Calculated properties

| Formula | Functional | Shortest bond from adsorbate Ta to surface N [Å] | Shortest bond from adsorbate Ta to surface Ta [Å] | Shortest bond from adsorbate N to surface Ta [Å] | Ta-I bond length within the adsorbate [Å] | Ta-N bond length within the adsorbate [Å] | Longest N-H bond length within the adsorbate [Å] |
|---|---|---|---|---|---|---|---|
| Ta(NH2)I adsorbed on the N-terminated (10-11) surface of ε-TaN | rev-vdW-DF2 | 1.98 | 2.78 | 2.16 | 2.70 | 2.17 | 1.03 |